Simulation summary

crystal  space group  theory  VRH shear modulus G [GPa]  Hill Young's modulus EH [GPa]  Poisson's ratio from the Hill-averaged bulk and shear moduli  HV (empirical estimate) [GPa]  aggregate compressional wave velocity VP [km s⁻¹]  speed of sound (shear waves, polycrystal) [km s⁻¹]
ordered Sn₀.₅Ge₀.₃Si₀.₂  Imm2  PET-MAD-S 1.6 (machine-learned potential)  27.38  70.01  0.279  4.134  4.184  2.317